Within WC, Ta2Nb4Mo3W3 [#139] (remark: doubtful: it includes the strain energy of another functional's geometry) is found to have an alloy formation enthalpy from the P4/mmm parent compounds TaNb2Mo3 and TaNb2W3 of 0.627 meV atom⁻¹.